compound, system, method, remark, stable charge state throughout the Ge band gap [e]
H interstitial close to the Ge(001)/GeO2 interface, "host a-GeO2, depth from interface 2: 0.3 Å, bonded neighbors: 1 O at q = +1, 1 Ge at q = -1", r²SCAN, one site in one model; shallow levels aren't counted, 1